Simulation summary

Within r2SCAN+rVV10//rev-vdW-DF2, the reaction CHCCHCCCHCHO* + O* → CHCCHCCCHCO* + OH* on Ru(10-11) (remark: not checked against measurements) is found to have a reaction energy at infinite separation of the adsorbed species of -0.09 eV.

Within rev-vdW-DF2, the surface step MoO2(CH3)Cl* + H* → MoO2Cl* + CH4* on the (321) face of molybdenum (remark: this method puts whole depositions too far uphill) is found to have a reaction energy at infinite separation of the adsorbed species of 0.25 eV.